Simulation summary

According to DD-r²SCAN, the complex formed by N in an interstitial position and Ti incorporated on the Si sublattice in 4H-carborundum (space group P63mc) (minimum-energy configuration at every charge state) (remark: the spin is unsure; not checked against measurements) has a lowest eigenvalue of the elastic dipole tensor in charge state +1, with the Fermi level at the VBM (positive for lattice expansion) of 13.6 eV, an intermediate principal double-force moment of the defect (elastic dipole, positive = expansive), charge +1, Fermi level at the top of the valence band of 15.9 eV and a largest eigenvalue of the defect force-dipole tensor at charge +1, with the Fermi level at the valence band edge (positive when the defect expands the lattice) of 30.8 eV. At the DD-r²SCAN level, Sr on Hf's site next to Y on Hf's site in HfZrO4 (space group Pc) (an ordered alloy, in its lowest form at each charge) (remark: not checked against measurements) shows a lowest eigenvalue of the elastic dipole tensor in charge state -1, with the Fermi level at the VBM (positive for lattice expansion) of 23.8 eV, an intermediate principal double-force moment of the defect (elastic dipole, positive = expansive), charge -1, Fermi level at the top of the valence band of 28.9 eV and a largest eigenvalue of the defect force-dipole tensor at charge -1, with the Fermi level at the valence band edge (positive when the defect expands the lattice) of 34.1 eV. At the r2SCAN level, the complex formed by S incorporated on the P sublattice and Cd incorporated on the Ga sublattice in gallium(III) phosphide (minimum-energy configuration at every charge state) (remark: not checked against measurements) shows a P_min (q = 0), lowest principal value of the elastic dipole tensor Pij (P > 0 for expansion) of 4.6 eV, a middle principal value of the elastic dipole tensor Pij at q = 0 (positive = expands the crystal) of 5.5 eV and an elastic dipole tensor, max. principal value (q = 0, > 0 for expansion) of 5.5 eV. According to r2SCAN, the complex formed by P incorporated on the Si sublattice and N incorporated on the O sublattice in zircon-type hafnium orthosilicate (minimum-energy configuration at every charge state) (remark: the supercell may bias an open shell's anisotropy; not checked against measurements) has a lowest eigenvalue of the elastic dipole tensor in charge state +1, with the Fermi level at the VBM (positive for lattice expansion) of -2.6 eV, an intermediate principal double-force moment of the defect (elastic dipole, positive = expansive), charge +1, Fermi level at the top of the valence band of -0.1 eV and a largest eigenvalue of the defect force-dipole tensor at charge +1, with the Fermi level at the valence band edge (positive when the defect expands the lattice) of 2.9 eV. According to DD-r²SCAN, Rh incorporated on the Zn sublattice in zinc(II) oxide (minimum-energy configuration at every charge state) (remark: not checked against measurements) has a lowest eigenvalue of the elastic dipole tensor in charge state +2, with the Fermi level at the VBM (positive for lattice expansion) of 5.4 eV, an intermediate principal double-force moment of the defect (elastic dipole, positive = expansive), charge +2, Fermi level at the top of the valence band of 9.4 eV and a largest eigenvalue of the defect force-dipole tensor at charge +2, with the Fermi level at the valence band edge (positive when the defect expands the lattice) of 14.9 eV. At the DD-r²SCAN level, the complex formed by a P monovacancy and N incorporated on the P sublattice in indium(III) phosphide (minimum-energy configuration at every charge state) shows a lowest eigenvalue of the elastic dipole tensor in charge state -1, with the Fermi level at the VBM (positive for lattice expansion) of -25.8 eV, an intermediate principal double-force moment of the defect (elastic dipole, positive = expansive), charge -1, Fermi level at the top of the valence band of -24.7 eV and a largest eigenvalue of the defect force-dipole tensor at charge -1, with the Fermi level at the valence band edge (positive when the defect expands the lattice) of -13.3 eV. According to HSEsol, Na on Mg's site next to Na on Mg's site in MgO (space group Fm-3m) (in its lowest form at each charge) (remark: the supercell may bias an open shell's anisotropy; not checked against measurements) has a P_min (q = 0), lowest principal value of the elastic dipole tensor Pij (P > 0 for expansion) of 6.0 eV, a middle principal value of the elastic dipole tensor Pij at q = 0 (positive = expands the crystal) of 13.2 eV and an elastic dipole tensor, max. principal value (q = 0, > 0 for expansion) of 16.4 eV. According to PBEsol, the complex formed by a N monovacancy and C incorporated on the N sublattice in c-boron nitride (in the lowest-energy configuration along its migration path) (remark: not checked against measurements) has a P_min (q = 0), lowest principal value of the elastic dipole tensor Pij (P > 0 for expansion) of 0.1 eV, a middle principal value of the elastic dipole tensor Pij at q = 0 (positive = expands the crystal) of 1.1 eV and an elastic dipole tensor, max. principal value (q = 0, > 0 for expansion) of 3.8 eV. According to HSE06, the complex formed by Mg incorporated on the Ga sublattice and F incorporated on the N sublattice in gallium(III) nitride (minimum-energy configuration at every charge state) (remark: not checked against measurements) has a lowest eigenvalue of the elastic dipole tensor in charge state +1, with the Fermi level at the VBM (positive for lattice expansion) of 6.8 eV, an intermediate principal double-force moment of the defect (elastic dipole, positive = expansive), charge +1, Fermi level at the top of the valence band of 9.7 eV and a largest eigenvalue of the defect force-dipole tensor at charge +1, with the Fermi level at the valence band edge (positive when the defect expands the lattice) of 10.9 eV. According to HSE06, the complex formed by an O monovacancy and Al incorporated on the Ge sublattice in rutile germanium oxide (minimum-energy configuration at every charge state) (remark: not checked against measurements) has a lowest eigenvalue of the elastic dipole tensor in charge state +1, with the Fermi level at the VBM (positive for lattice expansion) of -5.5 eV, an intermediate principal double-force moment of the defect (elastic dipole, positive = expansive), charge +1, Fermi level at the top of the valence band of 3.2 eV and a largest eigenvalue of the defect force-dipole tensor at charge +1, with the Fermi level at the valence band edge (positive when the defect expands the lattice) of 9.4 eV. At the PBEsol level, Mn in an interstitial position in zinc blende Si0.5Ge0.5 (ordered phase of the alloy, lowest-energy point on the hopping path) (remark: not checked against measurements) shows a P_min (q = 0), lowest principal value of the elastic dipole tensor Pij (P > 0 for expansion) of 0.9 eV, a middle principal value of the elastic dipole tensor Pij at q = 0 (positive = expands the crystal) of 0.9 eV and an elastic dipole tensor, max. principal value (q = 0, > 0 for expansion) of 2.4 eV. According to r2SCAN, Ge on Si's site next to Mg on Si's site in α-quartz SiO2 (space group P3221) (in its lowest form at each charge) (remark: not checked against measurements) has a lowest eigenvalue of the elastic dipole tensor in charge state -2, with the Fermi level at the VBM (positive for lattice expansion) of 1.3 eV, an intermediate principal double-force moment of the defect (elastic dipole, positive = expansive), charge -2, Fermi level at the top of the valence band of 3.2 eV and a largest eigenvalue of the defect force-dipole tensor at charge -2, with the Fermi level at the valence band edge (positive when the defect expands the lattice) of 7.7 eV. According to r2SCAN, the complex formed by Ta incorporated on the Hf sublattice and La incorporated on the Hf sublattice in monoclinic hafnium dioxide (space group P21/c) (minimum-energy configuration at every charge state) (remark: the supercell may bias an open shell's anisotropy; not checked against measurements) has a lowest eigenvalue of the elastic dipole tensor in charge state -1, with the Fermi level at the VBM (positive for lattice expansion) of 11.4 eV, an intermediate principal double-force moment of the defect (elastic dipole, positive = expansive), charge -1, Fermi level at the top of the valence band of 16.4 eV and a largest eigenvalue of the defect force-dipole tensor at charge -1, with the Fermi level at the valence band edge (positive when the defect expands the lattice) of 21.6 eV. According to r2SCAN, the complex formed by a substitutional S atom and a substitutional B atom in germanium (minimum-energy configuration at every charge state) has a lowest eigenvalue of the elastic dipole tensor in charge state +1, with the Fermi level at the VBM (positive for lattice expansion) of -9.6 eV, an intermediate principal double-force moment of the defect (elastic dipole, positive = expansive), charge +1, Fermi level at the top of the valence band of -9.6 eV and a largest eigenvalue of the defect force-dipole tensor at charge +1, with the Fermi level at the valence band edge (positive when the defect expands the lattice) of 1.5 eV. At the DD-r²SCAN level, the complex formed by Si incorporated on the As sublattice and O incorporated on the As sublattice in gallium(III) arsenide (minimum-energy configuration at every charge state) shows a P_min (q = 0), lowest principal value of the elastic dipole tensor Pij (P > 0 for expansion) of -11.0 eV, a middle principal value of the elastic dipole tensor Pij at q = 0 (positive = expands the crystal) of -10.8 eV and an elastic dipole tensor, max. principal value (q = 0, > 0 for expansion) of -0.4 eV. According to HSE06, the complex formed by an O monovacancy and Zr incorporated on the La sublattice in A-lanthanum(III) oxide (minimum-energy configuration at every charge state) (remark: not checked against measurements) has a lowest eigenvalue of the elastic dipole tensor in charge state +1, with the Fermi level at the VBM (positive for lattice expansion) of -5.5 eV, an intermediate principal double-force moment of the defect (elastic dipole, positive = expansive), charge +1, Fermi level at the top of the valence band of -4.0 eV and a largest eigenvalue of the defect force-dipole tensor at charge +1, with the Fermi level at the valence band edge (positive when the defect expands the lattice) of 0.4 eV.